Computed values

- ordered Zr₀.₅Ti₀.₅Ta (space group F4̄3m, no. 216): DFT (r2SCAN) avg. spin mag. moment per Ti (own + induced) 2.24 μB
- SrAg3F6 (space group Cmmm): DFT (r2SCAN) effective hole mass parallel to a 3.6 mₑ, b-axis hole mass m_h,b 13 mₑ, effective hole mass along the crystallographic c axis 41 mₑ
- Zr₂HfAs₃ (space group Immm, no. 71): DFT (r2SCAN) Hf–As nearest-neighbor distance 2.69 Å, Zr–As nearest-neighbor distance 2.72 Å
- SnRh₆Nb (space group P4/mmm, no. 123): DFT (r2SCAN) bulk elastic modulus 244 GPa